Computed values

[r²SCAN+rVV10] (101)-oriented alpha-cristobalite SiO₂ with a silanol number of 4.9 OH/nm2 (all single silanols), reaction O-W(NtBu)2(NMe2)* + N2H4 → O-W(NtBu)2(NHNH2)* + HNMe2 (co-reactant's ligand exchange; following O-H* + W(NtBu)2(NMe2)2 → O-W(NtBu)2(NMe2)* + HNMe2; the grafted W is bonded to one O of the surface), simulation cell of area 1.63 nm² (remark: not checked against measurements): adsorption energy before reaction (negative if bound) = -0.84 eV, reaction energy (from the separated reactants to the separated products) = 0.12 eV, reaction energy (from the separated reactants to the separated products, at the best site found) = -0.13 eV, reaction energy (from the separated reactants to the adsorbed products, before desorption) = -0.62 eV, desorption energy of the gaseous product = 0.74 eV